First-principles data

According to HSE06, a neutral vacancy on the Cu sublattice (v_Cu) in A-site-ordered perovskite YV4Cu3O12 (40-atom cell) (remark: doubtful) has a total magnetization of the cell of 3 μB and a maximum spin magnetic moment on a single atom of 0.966 μB. According to r2SCAN+D4, Ga on the Hg site (Ga_Hg) in Cd5HgSeTe5 in P3m1, No. 156 (1 in 4) (remark: doubtful: the moment doesn't fit the electron count, so bands are partly filled on this k-mesh) has a total magnetization of the cell of 0.551 μB and a maximum spin magnetic moment on a single atom of 0.104 μB. At the WC level, Sb on the S site (Sb_S) in Ag2Cu2TiS4 in I-42m, No. 121 (1 in 16) (remark: doubtful) shows a total magnetization of the cell of 0.048 μB and a maximum spin magnetic moment on a single atom of 0.006 μB. According to WC, a neutral Rb vacancy (site 1 of 2) in Rb2KTlBr4 in P2/m (32-atom cell) has a total magnetization of the cell of 0.996 μB and a maximum spin magnetic moment on a single atom of 0.130 μB. At the rev-vdW-DF2 level, a neutral P self-interstitial (P_i) in In3P2Sb in P3m1, No. 156 (48-atom cell) (remark: doubtful) shows a total magnetization of the cell of 0.002 μB and a maximum spin magnetic moment on a single atom of 0.000 μB. According to mTASK, Al on the Ge site (Al_Ge) in Ge2SiN4 in I-42d, No. 122 (25% Al) has a total magnetization of the cell of 1 μB and a maximum spin magnetic moment on a single atom of 0.128 μB. At the PBEsol level, Zn substituting for B in AlBNP in P3m1 (1 in 9) (remark: doubtful) shows a total magnetization of the cell of 0.459 μB and a maximum spin magnetic moment on a single atom of 0.023 μB. According to PBEsol, Ag on the Si site (Ag_Si) in β-Si3N4 (1 in 18) has a total magnetization of the cell of 2.905 μB and a maximum spin magnetic moment on a single atom of 0.581 μB. According to HSE06, a neutral vacancy on the Sn sublattice (V_Sn) in CrSnO2 in P63/mmc, No. 194 (32-atom cell) has a total magnetization of the cell of 23.72 μB and a maximum spin magnetic moment on a single atom of 2.659 μB. According to r2SCAN+rVV10, a neutral vacancy on the H sublattice (V_H) in LiCa2TcH6 in Fm-3m, No. 225 (40-atom cell) has a total magnetization of the cell of 1 μB and a maximum spin magnetic moment on a single atom of 0.096 μB. At the PBEsol+D3(BJ) level, Mg on the Si site (Mg_Si) in 3C-SiC (1 in 27) shows a total magnetization of the cell of 1.993 μB and a maximum spin magnetic moment on a single atom of 0.110 μB. At the PBEsol+SOC level, Sc on the Mo site (Sc_Mo) in tetragonal SrMoO4 (1 in 4) shows a total magnetization of the cell of 3 μB, a maximum spin magnetic moment on a single atom of 0.523 μB and a maximum absolute m_orb over all atomic sites of 0.004 μB.